1. Nb₅Si₄ (P6₃/mcm), neutral silicon vacancy (V_Si) (8-fold site), 36-atom host supercell, Nb-rich regime: DFT (r2SCAN) formation energy -1.46 eV
2. Ir₇W (Fm-3m), neutral iridium antisite on the tungsten site (Ir_W), 32-atom host supercell, W-rich regime: PET-OMAD-S (machine-learned potential) formation energy 1.12 eV